Crystal; Symmetry; Case; Functional; Mean atomic volume [Å³/atom]
CuGeSiP₃; Cm; -; DFT-PBEsol; 18.4
Pd₂Pt₂Al; I4/mmm; +1% uniaxial strain along [100]; DFT-PBEsol; 14.5